Simulation summary

[DFT (PBEsol)] bixbyite In2O3 in Ia-3, Ta substituting for In (site 1 of 2), 1 in 16: calculated widest gap near the Fermi level = 1.083 eV, calculated gap between filled and empty levels = 0.000 eV; vs measured: undoped In2O3 (cubic, Ia-3): band gap = 2.6 eV (indirect, forbidden)
[HSE06 hybrid DFT] Ca1 Cr2 Se4 in P2/m, monoclinic: calculated widest gap near the Fermi level = 1.012 eV, calculated gap between filled and empty levels = 1.012 eV, largest spin moment on one atom = 3.184 μB
[HSE06 hybrid DFT] Mg2AgAlTe4 in I-42m, Zn substituting for Al, 1 in 5: calculated widest gap near the Fermi level = 2.531 eV, calculated gap between filled and empty levels = 0.000 eV
[HISS] Hg1 Pb1 Te4 Zn2 in Pmm2, orthorhombic, Hg(Pb)⁰ defect, 32 atoms per supercell: calculated widest gap near the Fermi level = 1.343 eV, calculated gap between filled and empty levels = 1.343 eV